Simulation summary

LiBaP [P6₃/mmc, #194], neutral vacancy on the lithium sublattice, calculated in a cell of 24 atoms by PBEsol+D3(BJ) -> calculated widest gap near the Fermi level 0.808 eV, calculated gap between filled and empty levels 0.000 eV
(001)-oriented V₂Pt surface [I4/mmm, #139], 11.8 Å thick layer by HSE (remark: doubtful: it includes the strain energy of another functional's geometry) -> surface energy 3.54 J/m2
BeCd₄Te₅ [Cm, #8], substitutional antimony on the tellurium site (next to 1 Be), substituted fraction x = 1/15 by BEEF-vdW (remark: doubtful: it includes the strain energy of another functional's geometry) -> substitution energy 1.55 eV
Ba₄Sr₃CaTe₈ [R-3m, #166] by TM -> hole mass (harmonic mean over directions) 0.423 m_e
Y2ScIrGa3Ge2 [Amm2] by PET-MAD-S 1.6 (machine-learned potential) -> bulk modulus 90 GPa
lautite (CuAsS) [Pnma], (110) surface, 5.3 Å film by GGA-PBEsol -> ionization energy 5.31 eV
SiSn [I-4m2, #119], substitutional germanium on the tin site (next to 4 Sn), 20% Ge-doped by HSE -> density of states within about 0.4 eV of the Fermi level 0.013 states/eV per atom
Fe2TlS3 [Cmcm], neutral S vacancy (4-fold site), 24-atom cell, from the pure elements by WC (remark: doubtful: it includes the strain energy of another functional's geometry) -> formation energy 5.07 eV
PtSnTe [Pca21] by HSE -> calculated band gap 0.17 eV
Be₂Si₂AsP₃ [Pm, #6] by HSE -> volume 17.1 Å³/atom
Sc₂CuC₂ [C2/m, #12] by r²SCAN -> volume 13.8 Å³/atom
Zn2Mo3O8 [P63mc], Pb substituting for Zn (6-fold site), 1 in 4 by r2SCAN+rVV10 (remark: doubtful: this method may have relaxed the cell to another structure than the given one) -> substitution energy 0.78 eV
CdRhF₆ [R-3, #148], neutral vacancy on the fluorine sublattice, calculated in a cell of 32 atoms by GGA-PBEsol -> density of states within about 0.4 eV of the Fermi level 0.605 states/eV per atom, spin polarisation near the Fermi level -48.95 %, net spin moment of the cell 3 μB, largest spin moment on one atom 0.538 μB
Co₅GaAl₄ [P4/mmm, #123] by LDA -> calculated band gap 0.00 eV
Ru₃Al₂Ge [P2/m, #10] by r²SCAN -> lattice constant a 4.220 Å, lattice constant b 2.987 Å, lattice constant c 6.669 Å, density 8.948 g/cm³, mean distance to the nearest neighbour 2.562 Å, mean distance from Ge to its 8 nearest neighbours 2.564 Å
delafossite LaCuO₂, substitutional bismuth on the copper site, substituted fraction x = 1/8 by DD-RSH-CAM (remark: doubtful: the result may have an error that comes from the set-up or the analysis) -> largest spin moment on one atom 0.443 μB
ScTaFe₄ [F-43m, #216], neutral nitrogen in an interstitial position, calculated in a cell of 24 atoms by GGA-PBEsol -> density of states within about 0.4 eV of the Fermi level 0.991 states/eV per atom, spin polarisation near the Fermi level -10.72 %, net spin moment of the cell 20.58 μB, largest spin moment on one atom 1.734 μB
MgV₂O₂F₈ [C2/m, #12], two-dimensional crystal, number of layers: 1 by LDA -> ionization energy 9.96 eV
Lu₄S₅O₃ [Cm, #8] by HSE -> volume 19.0 Å³/atom
Y2RuIn3 [P63/mmc], (10-10) surface, 15.0 Å film by TASK -> calculated band gap 0.00 eV
SrPd₂GaSi [P4/nmm, #129], neutral vacancy on the palladium sublattice (4-fold site), calculated in a cell of 40 atoms by HSE -> density of states within about 0.4 eV of the Fermi level 0.470 states/eV per atom
RuB [P-6m2] by rVV10 -> density of states within about 0.4 eV of the Fermi level 0.333 states/eV per atom
La₂Y₂BiSb [Imma, #74] by r2SCAN+D3(BJ)+SOC -> formation energy -0.96 eV/atom
Sr₂ScRuO₆ [C2/m, #12], neutral vacancy on the strontium sublattice, calculated in a cell of 30 atoms by r²SCAN (remark: not the ground state) -> mean outward shift of the defect site's first shell of neighbours 0.077 Å, largest shift of a host atom 0.192 Å